1. K2Pd2CoS4 (Fmmm, #69), (110)-oriented surface, slab thickness = 7.9 Å: DFT (PBEsol) surface energy σ 0.81 J m-2
2. Ta5RhPt4 (P4/mmm, #123), (101)-oriented surface, slab thickness = 11.1 Å: DFT (PBEsol) surface energy σ 3.05 J m-2
3. Ca3Zn (Pnma, #62), (010)-oriented surface, slab thickness = 14.9 Å: r²SCAN+rVV10 surface energy σ 0.64 J m-2
4. Au6GeBi2 (P-3m1, #164), (0001)-oriented surface, slab thickness = 12.3 Å: DFT (r2SCAN) (remark: doubtful: it includes the strain energy of another functional's geometry) surface energy σ 0.61 J m-2
5. TaFeB (P-62m, #189), (10-10)-oriented surface, slab thickness = 20.5 Å: DFT (r2SCAN) (remark: doubtful: it includes the strain energy of another functional's geometry) surface energy σ 3.88 J m-2
6. LaNi9In2 (P4/mbm, #127), (100)-oriented surface, slab thickness = 4.1 Å: DFT (r2SCAN) surface energy σ 1.79 J m-2
7. Mn2B (I4/mcm), (101) surface, 4.7 Å film: DFT (PBEsol) (remark: doubtful) surface energy σ 3.54 J m-2
8. Ti2PdN (R-3m), (11-20) surface, 8.8 Å film: hybrid DFT (HSE06) (remark: doubtful: it includes the strain energy of another functional's geometry) surface energy σ 2.07 J m-2
9. Ga2AlN3 (C222_1, #20), (110)-oriented surface, slab thickness = 8.5 Å: DFT (r2SCAN) surface energy σ 3.69 J m-2
10. La2Pd6B (R-3m, #166), (0001)-oriented surface, slab thickness = 5.1 Å: hybrid DFT (HSE06) (remark: doubtful: it includes the strain energy of another functional's geometry) surface energy σ 0.90 J m-2
11. In2SnTeO8 (Cmmm), (010) surface, 10.5 Å film: hybrid DFT (HSE06) (remark: doubtful: it includes the strain energy of another functional's geometry) surface energy σ 0.55 J m-2
12. Mg3Y3Cu2Ga (P-62m, #189), (10-10)-oriented surface, slab thickness = 12.9 Å: HISS (remark: doubtful: it includes the strain energy of another functional's geometry) surface energy σ 1.27 J m-2
13. L21 MnRu2Ga, (110)-oriented surface, slab thickness = 6.3 Å: PET-OMat-S (machine-learned potential) (remark: not the ground state) surface energy σ 2.28 J m-2
14. Zr4Sb2AsP (P-3m1, #164), (11-20)-oriented surface, slab thickness = 9.6 Å: DFT (PBEsol) surface energy σ 1.68 J m-2
15. Ta5Mo2 (R-3m, #166), (0001)-oriented surface, slab thickness = 19.5 Å: TM (remark: doubtful: it includes the strain energy of another functional's geometry) surface energy σ 3.76 J m-2
16. SrMg2As2 (P-3m1), (11-20) surface, 17.6 Å film: MACE-MPA-0 (machine-learned potential) surface energy σ 0.75 J m-2
17. Pd4CuSn (C2/m, #12), (010)-oriented surface, slab thickness = 4.3 Å: SOGGA (remark: doubtful: it includes the strain energy of another functional's geometry) surface energy σ 1.88 J m-2
18. alpha-VIr (Cmmm), (100) surface, 11.5 Å film: r²SCAN+SOC surface energy σ 3.40 J m-2
19. Ba2CuZn (P6_3/mmc, #194), (10-11)-oriented surface, slab thickness = 11.2 Å: BEEF-vdW (remark: doubtful: it includes the strain energy of another functional's geometry) surface energy σ 0.55 J m-2
20. MgZnTe2 (Pnma), (001) surface, 11.5 Å film: DFT (PBEsol) surface energy σ 0.32 J m-2
21. RuRh2Ga3 (P4/mmm, #123), (110)-oriented surface, slab thickness = 8.5 Å: DFT (PBEsol) surface energy σ 1.80 J m-2
22. Nb2MoCo (Fm-3m, #225), (110)-oriented surface, slab thickness = 4.4 Å: DFT (PBEsol) surface energy σ 2.52 J m-2
23. BaTiO3 (P2_1/m, #11), (001)-oriented surface, slab thickness = 6.3 Å: hybrid DFT (HSE06) surface energy σ 0.38 J m-2
24. Ag2PdO2 (Immm, #71), (010)-oriented surface, slab thickness = 4.5 Å: DFT (r2SCAN) surface energy σ 0.94 J m-2
25. BaCaSn (Pnma, #62), (010)-oriented surface, slab thickness = 10.5 Å: DFT (r2SCAN) surface energy σ 0.67 J m-2
26. NiAlP (F-43m, #216), (110)-oriented surface, slab thickness = 15.4 Å: DFT (r2SCAN) surface energy σ 1.15 J m-2
27. Sr5Se4Te (I4/m), (100) surface, 14.9 Å film: hybrid DFT (HSE06) surface energy σ 0.50 J m-2
28. Ca2H3Br (P-3m1, #164), (11-20)-oriented surface, slab thickness = 11.6 Å: SCAN (remark: doubtful: it includes the strain energy of another functional's geometry) surface energy σ 0.58 J m-2
29. BeZn3Se4 (I-42m, #121), (100)-oriented surface, slab thickness = 8.3 Å: hybrid DFT (HSE06) surface energy σ 1.11 J m-2
30. Ni2Cu4Al (R3m, #160), (11-20)-oriented surface, slab thickness = 6.4 Å: DFT-LDA (remark: doubtful: it includes the strain energy of another functional's geometry) surface energy σ 2.33 J m-2
31. Sr2AuAl (R3m, #160), (11-20)-oriented surface, slab thickness = 6.7 Å: DFT (r2SCAN) surface energy σ 0.67 J m-2
32. Ni4Al (I4/m), (001) surface, 3.5 Å film: DFT-LDA (remark: doubtful: it includes the strain energy of another functional's geometry) surface energy σ 2.75 J m-2